First-principles data

compound  case  method  remark  log₁₀ of the forward reaction rate (s⁻¹) including zero-point energy at 125 °C  log₁₀ of the forward reaction rate (s⁻¹) including zero-point energy at 400 °C  log10 of the reverse-reaction rate per second with zero-point vibrational energy correction, 125 °C  log10 of the reverse-reaction rate per second with zero-point vibrational energy correction, 400 °C
SiO2/Si(001)  Si dangling bond (backed by three Si, a centre of the Pb family) near the interface, 0.9 Å into the Si from interface 1, total charge 0, reaction: Si-H + HF → Si-F + H2  RPBE + transition-state theory with a kT/h prefactor  one path at one site in one model; not checked against measurements  -1.2  4.8  -14.1  -2.8